compound, space group, case, theory, remark, calculated energy band gap [eV]
Hf₃PbZn₂, "P4/mmm, no. 123", -, optB88-vdW, -, 0.00
Ag₂GeHgSSe₂Te, "P1, no. 1", -, CAM-B3LYP, doubtful, 2.95
YPt2Pd3, R-3m, "(0001) surface, 14.0 Å film", DFT-PBEsol, -, 0.00
ordered Co₂Si₀.₅Ge₀.₅, "Pmn2₁, no. 31", -, hybrid DFT (HSE06), -, 0.00